Simulation summary

At the r2SCAN+U level, Mn8 O16 Po1 (P-1, no. 2) shows a Drude plasma frequency of 0.78 eV, a vF,rms of 1.35 ×10⁵ m/s, an interconnect figure of merit ρλ of 119 ×10⁻¹⁶ Ω m², an ωp,min of 0.61 eV, an ωp,max of 0.93 eV and a resistivity–mean free path product along the best axis of 91.2 ×10⁻¹⁶ Ω m².
According to DFT (r2SCAN), Cu1 Pt3 Y2 (P63/mmc, no. 194) (remark: metallic, and in good metals electrons carry most of the heat) has a bulk/shear modulus ratio of 2.43, a compressional wave velocity of 4.36 km s⁻¹, a transverse acoustic velocity of 2.25 km s⁻¹, a mean sound velocity vm of 2.52 km s⁻¹, a Debye temperature θD of 286 K and a minimum lattice thermal conductivity of 0.72 W/m·K.
According to DFT (r2SCAN), TiNbPd2 (P4/mmm) has an ε′(633 nm) of -11 and an imaginary part of the dielectric function at 633 nm of 17.
At the DFT (r2SCAN) level, P1 Pd5 Zn2 (Pbam, no. 55) shows a density of electronic states at εF of 0.32 per eV per atom.
At the r2SCAN+U level, Fe1 Mg1 O7 P2 (P-1, no. 2) shows an elastic constant C24 of -25.4 GPa, an elastic constant C25 of 6.7 GPa, an elastic constant C26 of -3.5 GPa, an elastic constant C34 of -37.0 GPa, an elastic constant C35 of 15.1 GPa and an elastic constant C36 of -12.2 GPa.
According to DFT (r2SCAN), Cr1 Cu1 Mn1 Se4 (Imma, no. 74) has a G of 30.1 GPa, a Young's modulus of 79.7 GPa, a Poisson's ratio (μ) of 0.32, a crystal density of 5.74 g/cm^3, a bulk modulus of 75.6 GPa and a universal elastic anisotropy index of 0.06.
At the r2SCAN with spin–orbit coupling level, Li1 P1 Pd1 Se4 (I4/mcm, no. 140) shows an energy separation of the spin-split valence bands of 0.00 meV, a spin-splitting coefficient αVB of 0.00 eV Å, a conduction-band spin splitting of 0.00 meV and a spin-splitting coefficient αCB of 0.00 eV Å.
According to r2SCAN+rVV10, Be1 Te2 Zn1 (P-4m2, no. 115) has a VB1–VB2 splitting of 0.00 eV.
According to DFT (r2SCAN), In4 Ir2 Zn1 (R-3m, no. 166) has a worst-axis resistivity scaling figure of merit ρ0 × λ of 16.8 ×10⁻¹⁶ Ω m².
According to DFT (r2SCAN), Pd1 Rh9 V2 (P4/mmm, no. 123) has an elastic constant C11 of 405 GPa, an elastic constant C12 of 207 GPa, an elastic constant C13 of 192 GPa, an elastic constant C33 of 415 GPa, an elastic constant C44 of 175 GPa and an elastic constant C66 of 202 GPa.
At the r2SCAN+U+rVV10 shifted to the HSE06 gap level, Cl6 Sr1 Ti1 Tl1 (Cc, no. 9) shows a long-wavelength refractive index of 1.91, an optical dielectric constant of 3.65, a real refractive index (589 nm) of 1.96, a Δn (long-wavelength limit) of 0.046, a birefringence at a wavelength of 589 nm of 0.050 and an optical absorption edge at 1 μm⁻¹ (direct transitions only) of 2.81 eV.
According to DFT (r2SCAN), Hf2 In3 (P4/m, no. 83) has a density of electronic states at εF of 0.47 per eV per atom.
According to hybrid DFT (HSE06), Cr2 Cs3 H1 O8 (C2/m, no. 12) has a theoretical minimum vertical gap between the valence and conduction bands of 4.42 eV and a theoretical E_gap with SO coupling of 4.37 eV.
According to DFT (r2SCAN), ordered Y2Ge0.5Si0.5S (I-4m2, no. 119) has an Y-4d N(EF) per eV per Y atom of 0.16, a Ge-4s N(EF) per eV per Ge atom of 0.001, a Ge-4p N(EF) per eV per Ge atom of 0.21, a Si-3p N(EF) per eV per Si atom of 0.21 and a S-3p N(EF) per eV per S atom of 0.034.
At the r2SCAN+rVV10 level, Al2 Br4 Cl4 Pt1 (C2/m, no. 12) shows an E_above_hull of 61 meV/atom, an energy of cohesion of 3.47 eV atom⁻¹, a crystal density of 3.73 g/cm^3 and a ΔEf with SOC of -1.211 eV atom⁻¹.
At the DFT (r2SCAN) level, Cu1 Rh1 Zr2 (Amm2, no. 38) shows a Zr-4d N(EF) per eV per Zr atom of 1.13, a Rh-4d N(EF) per eV per Rh atom of 0.32 and a Cu-3d N(EF) per eV per Cu atom of 0.16.